| formula | space group | case | method | remark | result |
|---|---|---|---|---|---|
| rhombohedral PbSrPBr | R3m | - | SCAN | - | E_onset (α = 10 μm⁻¹) 2.539 eV; reflectivity at 589 nm 27.50 %; n(589 nm) 3.200; extinction coefficient at 589 nm 0.112; n(193 nm) 0.885; extinction coefficient at 193 nm 1.919 |
| tetragonal FeO4 | I-42m | - | sX-LDA | - | calculated min. direct gap 1.591 eV |
| trigonal YScAu2Si2 | P3m1 | at a pressure of 8 GPa | PBEsol | - | volume per atom 17.4 Å³/atom |
| Cs2TaCl4I2 | I4/mmm | - | r²SCAN+SOC | - | formation energy from the elements -1.71 eV atom⁻¹ |
| tetragonal La2CrIr3P4 | P-4m2 | - | LDA | - | electronic density of states near the Fermi level (within about 0.2 eV) 0.423 states/eV per atom; electron spin polarization in an energy window around E_F 11.96 %; maximum spin magnetic moment on a single atom 2.180 μ_B |
| rhombohedral NaAg2AlCl6 | R3 | +0.8% (10-10) biaxial strain | LDA | - | calculated band-gap energy 2.66 eV |
| tetragonal Cs3NiO2 | P4_2/mnm | - | r2SCAN | doubtful | calculated band-gap energy 0.00 eV |
| TiPt2S5Se | Cm | - | GLLB-SC | - | calculated min. direct gap 1.218 eV |
| C10H2F2O2S2 | C2/c | - | rVV10 | - | shear modulus (VRH average) 3.80 GPa; polycrystalline Young's modulus (Hill) 10.42 GPa; Hill-averaged Poisson ratio 0.369 |
| monoclinic GeSnSTe | P2/m | - | r2SCAN | - | calculated band-gap energy 0.00 eV |
| cubic CaTiF6 | Fm-3m | - | LAK | doubtful: it includes the strain energy of another functional's geometry | formation energy from the elements -3.99 eV atom⁻¹ |
| monoclinic HfTaTi2O8 | C2/m | biaxially strained by +4.5% in the (001) plane, cell otherwise fixed | CHGNet 0.3.0 (machine-learned potential) | - | E_strain 63.20 meV per atom; avg. in-plane stress (+ = tension) 18.22 GPa |
| hexagonal RbBeSb | P6_3/mmc | - | HSE06 | - | calculated band-gap energy 1.23 eV |
| ScAuSn | P-62m | - | revTPSS | doubtful: it includes the strain energy of another functional's geometry | formation energy from the elements -0.67 eV atom⁻¹ |
| monoclinic Ba3In2Bi4 | C2/m | - | N12 | doubtful: it includes the strain energy of another functional's geometry | formation energy from the elements -0.53 eV atom⁻¹ |
| rhombohedral Sr3BiO6 | R-3 | - | MACE-MPA-0 (machine-learned potential) | - | minimum optical phonon frequency ω_min at the Γ point (imaginary modes negative) 88.52 cm⁻¹ |